Calculated properties

According to PET-MAD-S 1.6 (machine-learned potential), tetragonal Ta₃Ag₂ (I4/mmm) has a cell volume per atom of 18 Å^3/atom.

According to HSE06, Al substituting for B (Al_B) (site 1 of 4) in orthorhombic FeNi₅B₆ (Amm2) (1 out of 18) has a density of states within about 0.4 eV of the Fermi energy of 0.188 states/eV per atom, a near-EF spin polarization of 4.92 %, a net spin magnetization integrated over the cell of 6.011 μ_B and a maximum atom-resolved spin moment of 2.321 μ_B.

At the PBEsol level, Cd substituting for Zn (Cd_Zn) in rhombohedral ordered CaMg₀.₅Zn₁.₅ (R-3m) (1 out of 12) shows a density of states within about 0.4 eV of the Fermi energy of 0.588 states/eV per atom.

At the WC level, the (110) face of tetragonal YSc₈ (I4/mmm) (film 6.9 angstroms in thickness) shows a density of states within about 0.2 eV of the Fermi energy of 2.600 states/eV per atom.

At the LDA level, cubic BaSiF₆ (Fm-3m) shows a theoretical minimum vertical band gap of 6.761 eV.

According to HSE06, the (110) face of monoclinic Mg₃ZnAl (C2/m) (film 12.5 angstroms in thickness) has a theoretical band gap of 0.0 eV.

According to OFR2, the (11-20) face of rhombohedral MgSnF₆ (R-3) (film 13.3 angstroms in thickness) has an ionisation energy of 9.3 eV.

According to r2SCAN, tetragonal HfMn₂Al₄ (I4/mmm) has a theoretical band gap of 0.0 eV.

According to PBEsol, the (001) surface of PtCu4 (I4/m) (5.5 Å film) has a density of states within about 0.2 eV of the Fermi energy of 0.369 states/eV per atom.

According to HISS, cubic IrPTe (P2₁3) has a theoretical band gap of 1.9 eV.

At the HSE06@PBE level, the (001) face of halite (NaCl) (film 14.0 angstroms in thickness) shows an ionisation energy of 7.7 eV. Measurements on NaCl (Fm-3m) find an ionisation energy of 8.54 eV (photoelectric threshold).

At the HISS level, a neutral vacancy on the Se sublattice (V_Se) (site 5 of 5) in monoclinic MgZn₅SSe₅ (Cm) (cell size N_atoms = 36) shows a theoretical largest gap near EF of 2.811 eV and a theoretical E_gap (HOMO-LUMO) of 2.811 eV.

At the r²SCAN+D3(BJ)-ATM level, As substituting for Se (As_Se) (next to 1 Y) in monoclinic Ba₂YInSe₅ (P2₁) (1 out of 20) (remark: doubtful: it includes the strain energy of another functional's geometry) shows a ΔE_sub of 2.8 eV.

At the LDA level, orthorhombic CaMg₅Zn₂ (Immm) shows an enthalpy of formation of -0.1 eV per atom.

According to SCAN, the (11-20) face of rhombohedral ordered Sn₀.₂₅Ge₀.₇₅Se₀.₇₅Te₀.₂₅ (R3m) (film 10.1 angstroms in thickness) has an ionisation energy of 5.0 eV.

According to r2SCAN, the (010) face of orthorhombic Ta₃Mo (Immm) (film 4.6 angstroms in thickness) has a work function Φ of 4.6 eV.

According to r²SCAN+SOC, Zn substituting for Cu (Zn_Cu) in tetragonal V₂PdCu (P4/mmm) (1 out of 8) has a ΔE_sub of -0.3 eV.

At the r²SCAN+D3(BJ) level, tetragonal Ti₂NbZn₃ (P4/mmm) shows a cell volume per atom of 15 Å^3/atom.

According to PBEsol, the (11-20) surface of InGa2B2P5 (R3m) (3.6 Å film) has a surface energy of 0.4 J/m2.

At the PET-OMAD-S (machine-learned potential) level, Zr substituting for Nb in NbIr2Rh (P4/mmm) (1 in 8) shows a ΔE_sub of -0.7 eV.

At the HISS level, the (100) face of tetragonal Ti₂Co₂Cu (P4/mbm) (film 10.0 angstroms in thickness) shows a density of states within about 0.2 eV of the Fermi energy of 0.491 states/eV per atom.

According to HSE06, a thin film exposing the (110) face of Nb₄W₃Mo₄ (ca. 9 Å thick, in the ordered crystal's own setting, outermost W sites occupied by Cr) has a theoretical band gap of 0.0 eV.

At the PBEsol level, Tl substituting for Al (Tl_Al) in monoclinic Pt₄Pd₃Al (C2/m) (1 out of 4) shows a density of states within about 0.4 eV of the Fermi energy of 0.994 states/eV per atom.

According to r²SCAN+SOC, the (001) surface of IrPt (I41/amd) (11.6 Å film) (remark: doubtful: it includes the strain energy of another functional's geometry) has a surface energy of 2.5 J/m2.

At the LDA level, a sheet of Cr2PdTe6 (P-31m) (1 layer) shows a net magnetization of 0.6 μB/atom.

At the TM level, a neutral vacancy on the La sublattice (V_La) in tetragonal ordered LaZn₂Ga₀.₅Al₁.₅ (P-4m2) (cell size N_atoms = 30) shows a density of states within about 0.4 eV of the Fermi energy of 0.365 states/eV per atom.

At the PBEsol level, the (010) face of orthorhombic MnPt₂Zn₈ (Immm) (film 3.5 angstroms in thickness) (remark: not the ground state; doubtful) shows a near-EF spin polarization of -32.05 %.

At the vdW-DF2 level, Cl substituting for F (Cl_F) in cubic MgTl₂MnF₆ (Fm-3m) (1 out of 18) shows a theoretical largest gap near EF of 2.393 eV and a theoretical E_gap (HOMO-LUMO) of 2.393 eV.

At the HSE06+D3(BJ) level, monoclinic CaP₂O₄H₄ (C2/c) shows a theoretical largest gap near EF of 7.104 eV and a theoretical E_gap (HOMO-LUMO) of 7.104 eV.

According to HISS, Sc substituting for Y (Sc_Y) in a sheet of Y₂CI₂ (1 out of 14) has an ionisation energy of 5.9 eV.

At the HSE06 level, Li substituting for Al in rhombohedral BiAlO3 (R3c) (1 in 8) shows a lattice constant a of 5.379 Å, a lattice parameter c of 13.49 Å, a ⟨d⟩ from the doped site to its 6 NNs of 2.142 Å and a change in average atomic volume of 1.312 %.

At the EV93 level, Se substituting for S (Se_S) in orthorhombic LiCNS (Pnma) (1 out of 16) shows a theoretical largest gap near EF of 3.859 eV and a theoretical E_gap (HOMO-LUMO) of 3.859 eV.